Simulation summary

gaseous Zr(SiH3)(NMe2)3⁺, doublet, cation of: tris(dimethylamido)(silyl)zirconium / ωB97X-D3(BJ) / R_Zr–Si 2.698 Å / centre-to-ligand Zr–N distance 2.010 Å / θ_N-Zr-N 116 deg / narrowest N–Zr–Si angle 78 deg / ∠(N–Zr–Si)_max 79 deg